DFT results

YMn2CmO3Se2 (C222) | r2SCAN | maximum altermagnetic splitting ΔE_max: 0.35 eV | average altermagnetic (AM) splitting of opposite-spin bands: 0.088 eV | energy gain of the most stable altermagnetic configuration over the lowest non-altermagnetic one: 3.4 meV per magnetic atom
rhombohedral iron(III) fluoride | r2SCAN+U | maximum altermagnetic splitting ΔE_max: 0.14 eV | energy gain of the most stable altermagnetic configuration over the lowest non-altermagnetic one: 41.4 meV per magnetic atom